With rVV10, we obtain for monoclinic C18H8Se4 [P21/c] (remark: without LO-TO splitting) a highest-frequency Γ mode without LO–TO splitting of 3145 1/cm.
Calculations on monoclinic ordered HgS0.6Se0.4 [Cm] (uniaxial strain ε = +1.6% along [010]) with DFT (r2SCAN) yield a unit-cell parameter a of 14.16 Å, a unit cell dimension b of 4.340 Å, a c of 10.42 Å, a crystallographic density Dx of 7.559 g/cm3, an average nearest-neighbor distance of 2.591 Å and a distance from mercury to the closest atom in its first coordination shell of 2.565 Å.
Calculations on monoclinic Mn7Al2O6 [C2/m] with DFT (r2SCAN) yield a volume of 12.2 Å³ per atom.
With PET-OMAD-S (machine-learned potential), we obtain for monoclinic ordered Sn0.5Ge0.5Si2C2 [Cm] (-2.4% (010) biaxial strain) a volume of 12.6 Å³ per atom.
Experimentally, CuInTe2 (chalcopyrite, I-42d) has a band gap of 1.01 eV. With PBEsol+U, we obtain for CuInTe2 [Pmn21] a calculated Eg of 0.00 eV.
Calculations on rhombohedral ordered Cd0.75Hg0.25Te [R3m] with DFT (r2SCAN) yield a hole eff. mass (directional harmonic avg.) of 0.127 m_e.
Calculations on monoclinic Cd2Bi2O7 [C2/m] with DFT (PBEsol) yield a reflectance at 589 nm of 21.57 %, an optical constant n at 589 nm of 2.092, an imaginary refractive index (589 nm) of 1.053, an optical constant n at 193 nm of 1.877 and an imaginary refractive index (193 nm) of 0.853.
With evGW0@r2SCAN, we obtain for tetragonal Na2SnCl4I2 [I4/mmm] a calculated lowest direct band-gap energy E_dir of 4.253 eV and a median optical transition energy E_med of 10.23 eV.